Calculated properties

- unpassivated Si(100) reconstructed into asymmetric dimers with p(2×2) periodicity, band of the rock of CH2 bonded to C and N (mixed with the rock of CH3 bonded to C; 4 modes per cell) at the reacting site after the step Hf(NEtMe)4 → Hf(NEtMe)3* + NEtMe*, 1.2 nm² cell: rev-vdW-DF2 (remark: the product may have lower forms) intensity-weighted mean harmonic frequency 776 cm^-1